{"formula": "monoclinic FrBiMgTe3", "sg": "P2_1/m, no. 11", "xc": "r2SCAN+rVV10", "formation energy [eV/atom]": -0.83}
{"formula": "tetragonal CoRu2B2", "sg": "P4/mbm, no. 127", "xc": "r²SCAN", "formation energy [eV/atom]": -0.18}
{"formula": "monoclinic La2C2Te", "sg": "C2/c, no. 15", "xc": "r²SCAN", "formation energy [eV/atom]": -0.99}
{"formula": "orthorhombic LaPdPt", "sg": "Imma, no. 74", "xc": "r²SCAN", "formation energy [eV/atom]": -0.99}
{"formula": "monoclinic Ba8RhAgAu2", "sg": "P2/m, no. 10", "xc": "r²SCAN", "formation energy [eV/atom]": -0.39}
{"formula": "tetragonal TaNbPd2", "sg": "P4/mmm, no. 123", "xc": "r²SCAN", "formation energy [eV/atom]": -0.29}
{"formula": "SrPbSe2", "sg": "P4/mmm", "xc": "r2SCAN+rVV10", "formation energy [eV/atom]": -1.53}
{"formula": "tetragonal La5Ga2Sb", "sg": "I4/mcm, no. 140", "xc": "r²SCAN", "formation energy [eV/atom]": -0.76}
{"formula": "trigonal Ta3Te4S2", "sg": "P3m1, no. 156", "xc": "r2SCAN+rVV10", "formation energy [eV/atom]": -0.60}
{"formula": "Zr6GeP2", "sg": "P-62m", "xc": "r²SCAN", "formation energy [eV/atom]": -1.01}
{"formula": "orthorhombic Tl5PS4Br2", "sg": "Amm2, no. 38", "xc": "r2SCAN+rVV10", "formation energy [eV/atom]": -0.61}
{"formula": "monoclinic Cs6Au2I3Cl", "sg": "C2/m, no. 12", "xc": "r2SCAN+rVV10", "formation energy [eV/atom]": -1.33}
{"formula": "orthorhombic BaYMnO4", "sg": "Pnma, no. 62", "xc": "r2SCAN+U", "formation energy [eV/atom]": -3.07}
{"formula": "triclinic Sr3Bi2V3O14", "sg": "P-1, no. 2", "xc": "r²SCAN", "formation energy [eV/atom]": -2.55}
{"formula": "orthorhombic SrYCuSe3", "sg": "Pnma, no. 62", "xc": "r²SCAN", "formation energy [eV/atom]": -1.80}
{"formula": "cubic NbZn2", "sg": "Fd-3m, no. 227", "xc": "r²SCAN", "formation energy [eV/atom]": -0.23}